Calculated properties

Pb3S2Cl2 [C2/m] / r2SCAN / mean distance from Cl to its 4 nearest neighbours 3.073 Å